DFT results

| compound | symmetry | functional | result |
|---|---|---|---|
| Tl3Bi3PaSe8 | R-3m | r²SCAN+rVV10 | electrons per atom (filled shells, Tl 6s) 1.9; band centre from the valence band top (filled shells, Tl 6s) -5.48 eV; electrons per atom (filled shells, Tl 6p) 1.0; electrons per atom (filled shells, Bi 6s) 2.0; band centre from the valence band top (filled shells, Bi 6s) -11.23 eV; electrons per atom (filled shells, Bi 6p) 2.3 |
| barium magnesium gallium silicide (Ba2Mg4GaSi3) | P-4m2 | DFT (r2SCAN) | electrons per atom (filled shells, Si 3p) 4.1; band centre from the Fermi level (filled shells, Si 3p) -1.62 eV |